Simulation summary

MnS6Ti2 (space group C2/m) by r2SCAN+rVV10 → volume 19 A^3/atom
Au4Ba2MgZn3 (space group P-4m2), neutral V_Au center (site 3 of 3), 30-atom cell by PBEsol → electronic DOS in a window of about ±0.4 eV centered on the Fermi energy 0.510 states/eV per atom
Rh2Ta (space group P6_3/mmc), neutral V_Ta center, 36-atom cell by optPBE-vdW → electronic DOS in a window of about ±0.4 eV centered on the Fermi energy 0.596 states/eV per atom
Zr2Ti4CrN7 (space group I4/mmm), V substituting for Ti (site 2 of 2), 25% V by AM05 (remark: not the ground state) → electronic DOS in a window of about ±0.4 eV centered on the Fermi energy 0.485 states/eV per atom, degree of spin polarisation around EF 3.59 %, net μ_spin per cell 2.429 μB, largest single-site spin moment (m_max) 2.177 μB
(010)-oriented Co2Sc7Se2 surface (space group Imm2), 6.9 Å film by PBEsol+DMFT → long-time d-shell moment in the paramagnet (maximum over sites) 0.068 μB, maximum instantaneous local moment of a d shell 1.375 μB, quasiparticle mass enhancement 1.024
(100)-oriented AlO3V surface (space group P2_1/m), 14.7 Å film by HSE06 (remark: not the ground state) → net magnetic moment μ 0.4 μB per atom
α-triphosphorus pentanitride (space group C2/c), Si_N center (site 3 of 3), 1 in 30 by PBEsol → calculated largest energy gap near the Fermi level 2.249 eV, calculated ε(lowest unoccupied) − ε(highest occupied) 0.704 eV; vs observed: P3N5 (amorphous): optical gap = 5.1 eV (film, approximate value)
Cs2AgAuCl2F4 (space group Fmmm) by PBEsol → formation energy from the elements -1.5 eV/atom
AsKS3 (space group P1), Cl_S center (2-fold site), 1 in 18 by HSE06 → length of lattice vector a 4.631 Å, b-axis lattice constant 8.112 Å, unit-cell edge length c 7.941 Å, average distance from the dopant site to its nearest neighbor 2.287 Å, atomic volume change ΔΩ/Ω0 3.917 %
Ni5Sn5Ta4 (space group I-4) by DD-RSH-CAM → calculated largest energy gap near the Fermi level 0.254 eV, calculated ε(lowest unoccupied) − ε(highest occupied) 0.254 eV
As6Ga7InP2 (space group Cmm2) by DSH → calculated largest energy gap near the Fermi level 1.611 eV, calculated ε(lowest unoccupied) − ε(highest occupied) 1.611 eV
(10-10)-oriented Au3Co2Ti3 surface (space group P-62m), 5.9 Å film by vdW-DF3-opt2 → WF 4.3 eV